DFT results

We ran PBEsol on r2SCAN geometries on silicon-site cobalt in ZrSi₂ (Cmcm, #63) (most stable of the symmetry-inequivalent sites) and found that its μ(Co) is 0 μ_B.

When Co on Re's site at the I2 stacking fault on (0001) in Re (P63/mmc) is calculated with r²SCAN, the magnetic moment of the cobalt atom on the lattice site closest to the fault is 0.79 μ_B.

We ran RPBE on r2SCAN geometries on Co migration by the vacancy mechanism in ScAl (Pm-3m) (on Sc's site, paired with a vacancy of Sc) and found that its Co magnetic moment at the saddle point is 0.91 μ_B.